First-principles data

With r²SCAN ΔSCF on r²SCAN+rVV10 geometries, we obtain for an N atom (in C6H18N3Sn; bonded to 2 C and Sn, and to Ru of the surface) of reacted Sn(NMe2)4 (split into C6H18N3Sn (on Ru) and C2H7N (with H from the slab, with no bond to the surface)) on Ru(0001), with a full layer of H in fcc hollows (coverage 0.99 per nm²) (remark: its lab check passed, but had no case like this; other products may be lower) a N 1s binding energy (referenced to the Fermi level, calibrated to one measured line) of 397.51 eV.
Calculations on SiHCl* → SiH* + Cl* on the Si-terminated tetragonal MoSi2(112) surface with rev-vdW-DF2 (remark: this method missed its lab check) yield an E_TS − E_IS, with the adsorbed reactant as initial state of 0.25 eV.
Calculations on a C atom (bonded to H and 2 C, and to Ru of the surface; one of 3 alike) of intact adsorbed pyridine on bare RuAl(110) surface (adsorbate coverage of 1.00 per nm²) with r²SCAN on r²SCAN+rVV10 geometries yield a Bader charge on C in the ground state of -0.06 e, a Bader charge of C with the core hole (hole charge included) of -1.19 e, a Bader electrons gained by the adsorbate upon core-hole creation (overestimates the charge transfer) of 0.88 and a range (max − min) of C 1s shifts over like atoms in the initial-state approximation of 0.33 eV.
With HSE06 ΔSCF on r²SCAN+rVV10 geometries, we obtain for a C atom (in a molecule with no bond to the surface; bonded to 3 H and Hf) of intact adsorbed Hf(MeCp)2Me(OMe) on (101) surface of α-cristobalite SiO2 with a single-silanol density of 4.9 nm⁻² (adsorbate coverage of 0.61 per nm²) (remark: not checked against measurements) a core-level C 1s binding-energy shift (relative to C bonded to 3 H and Hf in gaseous Hf(MeCp)2Me(OMe)) of 0.30 eV.